Calculated properties

According to PBEsol, Ta-site Zr (site 2 of 2) in Ta4VMoC4 (space group P-1) (1 in 12) has a density of states within about 0.4 eV of the Fermi level of 0.535 states/eV per atom.
At the r2SCAN+rVV10 level, Ti substituting for Hf in Mg2HfZrRh4 (space group P4/mmm) (1 in 4) shows a density of states within about 0.4 eV of the Fermi level of 0.276 states/eV per atom.